First-principles data

formula	symmetry	theory	lowest zone-centre optic mode frequency (negative when imaginary) [cm^-1]
Rh2SiAs	Pmc2_1, #26	GGA-PBEsol	113.9
potassium sodium phosphide KNa2P	R3m, #160	GGA-PBEsol	77.06